Relaxed structures from a DFT study of the aqueous cleavage of the Si-N bond of Si(NH2)F2-N(SiH3)2 (a cluster model of silicon nitride) by HF with HCl; 3 further explicit waters, its parts already together

They can include metastable forms and fragments. Learned potentials proposed many of the starting structures.

The reactants' complex (1 Cl, 3 F, 16 H, 2 N, 3 O and 3 Si atoms, singlet), relaxed in B3LYP-D4 in a continuum of water:
28
pbc="F F F"
N 0.523 -0.684 -1.354
Si 1.87 -0.091 -0.359
F 1.885 -1.002 0.946
F 3.165 -0.483 -1.199
N 1.767 1.523 0.066
Si 1.501 2.783 -1.153
Si 1.908 2.058 1.751
F 0.039 -3.156 -0.828
Cl -1.959 1.053 -0.532
O -3.556 -1.63 -0.921
O -1.825 -2.841 0.619
O -1.379 -0.681 2.025
H 0.329 -1.739 -1.178
H -0.369 -0.162 -1.134
H 1.229 2.081 -2.429
H 2.72 3.613 -1.281
H 0.361 3.632 -0.754
H 1.915 3.537 1.697
H 3.167 1.552 2.34
H 0.755 1.574 2.541
H -0.966 -3.017 -0.036
H 0.686 -0.574 -2.364
H -3.175 -0.722 -0.848
H -4.453 -1.561 -0.555
H -2.557 -2.459 0.032
H -1.58 -2.072 1.232
H -0.486 -0.516 2.367
H -1.512 -0.016 1.308

The products' complex (1 Cl, 3 F, 16 H, 2 N, 3 O and 3 Si atoms, singlet), relaxed in B3LYP-D4 in a continuum of water:
28
pbc="F F F"
N -2.911 -0.103 -0.354
Si -1.754 -1.65 -0.486
F -1.512 -1.202 -2.041
F -0.814 -3.013 -0.71
N 1.767 -0.09 0.097
Si 2.098 -0.218 -1.694
Si 3.02 -0.66 1.295
F -3.066 -2.563 -0.153
Cl 1.043 2.838 0.833
O -0.766 -1.089 0.703
O -1.226 1.09 2.144
O -1.314 2.174 -1.205
H -2.394 0.766 -0.598
H -3.705 -0.167 -0.999
H 1.977 -1.649 -2.028
H 1.083 0.616 -2.362
H 3.469 0.29 -1.888
H 4.155 0.273 1.171
H 3.378 -2.034 0.892
H 2.372 -0.604 2.618
H 1.555 0.927 0.324
H -0.514 1.701 1.841
H 0.854 -0.573 0.312
H -1.004 -0.282 1.243
H -3.307 0.028 0.582
H -1.036 0.928 3.081
H -0.57 2.402 -0.604
H -0.88 1.862 -2.014

An intermediate (1 Cl, 3 F, 16 H, 2 N, 3 O and 3 Si atoms, singlet), relaxed in B3LYP-D4 in a continuum of water:
28
pbc="F F F"
N 1.022 0.623 0.775
Si 0.572 -0.584 -0.561
F -0.049 0.055 -1.934
F 2.129 -0.366 -1.168
N 0.759 -2.275 -0.308
Si -0.562 -3.216 0.37
Si 2.287 -3.035 -0.733
F -1.022 -0.574 0.103
Cl 0.959 3.719 -0.019
O -1.356 2.671 -1.838
O -1.421 3.111 1.918
O -2.51 1.636 0.161
H 0.398 0.582 1.589
H 1.002 1.62 0.443
H -0.908 -2.782 1.744
H -1.776 -3.168 -0.479
H -0.111 -4.626 0.438
H 2.592 -2.912 -2.178
H 2.168 -4.477 -0.414
H 3.417 -2.487 0.055
H -0.963 1.896 -2.277
H -1.099 2.629 2.697
H -2.112 2.197 0.942
H -0.593 3.095 -1.369
H 1.98 0.471 1.113
H -2.108 2.072 -0.703
H -2.084 0.745 0.212
H -0.608 3.38 1.421

An intermediate (1 Cl, 3 F, 16 H, 2 N, 3 O and 3 Si atoms, singlet), relaxed in B3LYP-D4 in a continuum of water:
28
pbc="F F F"
N 0.14 -2.254 1.128
Si 0.585 -0.624 0.177
F -1.048 -0.592 -0.328
F 2.203 -0.951 0.476
N 0.319 0.402 1.615
Si 1.655 0.723 2.67
Si -1.239 1.113 1.876
F 0.984 0.628 -0.895
Cl -0.672 -1.464 -3.981
O 0.821 -1.826 -1.356
O -2.022 0.638 -2.437
O -0.401 2.539 -2.232
H 0.798 -2.431 1.894
H -0.792 -2.202 1.55
H 2.778 1.426 1.995
H 2.206 -0.518 3.279
H 1.193 1.591 3.782
H -1.178 1.986 3.075
H -1.689 1.953 0.735
H -2.296 0.095 2.123
H 0.313 -1.67 -2.208
H -1.61 -0.041 -3.085
H -1.853 0.231 -1.549
H 1.752 -1.959 -1.605
H 0.149 -3.088 0.533
H 0.043 2.798 -3.056
H 0.256 2.009 -1.73
H -1.398 1.486 -2.447

An intermediate (1 Cl, 3 F, 16 H, 2 N, 3 O and 3 Si atoms, singlet), relaxed in B3LYP-D4 in a continuum of water:
28
pbc="F F F"
N -0.416 1.58 2.687
Si 0.259 0.638 1.162
F 0.035 -0.816 1.966
F 0.326 2.081 0.313
N 0.964 -0.323 -0.397
Si 1.944 0.722 -1.521
Si 1.681 -1.947 0.007
F 1.807 0.822 1.757
Cl -0.96 -1.493 -2.767
O -1.449 0.455 0.542
O -2.03 1.314 -1.832
O -2.354 -1.915 0.017
H -0.209 1.087 3.562
H -0.002 2.514 2.769
H 2.948 1.457 -0.732
H 1.025 1.61 -2.253
H 2.622 -0.19 -2.467
H 2.627 -1.785 1.124
H 2.406 -2.403 -1.199
H 0.584 -2.879 0.314
H -1.68 0.912 -0.338
H -1.969 -1.949 -0.892
H -1.902 -2.622 0.506
H -1.819 -0.491 0.465
H -1.433 1.71 2.656
H -1.432 2.009 -2.149
H -1.733 0.493 -2.295
H 0.158 -0.591 -1.006

The reactants' complex (1 Cl, 3 F, 16 H, 2 N, 3 O and 3 Si atoms, singlet), relaxed in B3LYP-D4 in a continuum of water:
28
pbc="F F F"
N -1.031 -1.37 1.132
Si 0.456 -2.344 0.918
F 0.017 -3.523 -0.049
F 0.694 -2.986 2.354
N 1.761 -1.458 0.378
Si 2.297 -1.378 -1.316
Si 2.778 -0.55 1.523
F -0.185 1.1 1.874
Cl -1.269 -0.618 -1.877
O -3.469 1.669 -1.926
O 0.017 1.813 -0.369
O -1.831 3.639 -0.957
H -1.396 -1.116 0.177
H -0.824 -0.453 1.601
H 2.001 -0.049 -1.886
H 1.649 -2.458 -2.082
H 3.768 -1.568 -1.287
H 4.078 -1.243 1.67
H 2.076 -0.497 2.82
H 2.999 0.801 0.965
H -0.089 1.457 0.848
H -1.782 -1.845 1.653
H -4.191 1.411 -1.332
H -2.846 0.905 -1.909
H -0.306 1.053 -0.914
H -0.636 2.553 -0.553
H -2.221 4.059 -0.175
H -2.515 2.998 -1.28

An intermediate (1 Cl, 3 F, 16 H, 2 N, 3 O and 3 Si atoms, singlet), relaxed in B3LYP-D4 in a continuum of water:
28
pbc="F F F"
N -0.319 1.924 2.127
Si 0.27 0.987 0.549
F 0.134 -0.474 1.396
F 0.377 2.449 -0.297
N 0.994 0.013 -0.996
Si 0.849 0.895 -2.571
Si 2.645 -0.686 -0.724
F 1.856 1.182 1.111
Cl -0.524 -2.724 -1.836
O -1.377 0.779 -0.003
O -1.981 -2.005 2.281
O -2.574 -1.388 -0.164
H -1.325 1.814 2.289
H 0.157 1.59 2.97
H 1.841 1.986 -2.592
H -0.534 1.374 -2.739
H 1.176 -0.087 -3.628
H 3.638 0.402 -0.795
H 2.874 -1.622 -1.848
H 2.678 -1.421 0.55
H -1.717 1.482 -0.574
H -1.952 -1.931 -0.758
H -2.455 -1.755 0.779
H -2.111 -0.432 -0.116
H -0.138 2.931 2.067
H -1.132 -1.527 2.187
H -1.741 -2.926 2.466
H 0.39 -0.832 -1.13
